Computed values

Calculations on Mg₃Pt₂Hg (No. 123) with r²SCAN yield a reflectance at a wavelength of 450 nm of 67 %, a reflectance at a wavelength of 550 nm of 74 %, a reflectance at a wavelength of 633 nm of 76 % and a reflectance at a wavelength of 650 nm of 77 %.

Calculations on Fe3Si (Pm-3m) with r²SCAN yield a reflectance at a wavelength of 450 nm of 52 %, a reflectance at a wavelength of 550 nm of 65 %, a reflectance at a wavelength of 633 nm of 64 % and a reflectance at a wavelength of 650 nm of 63 %.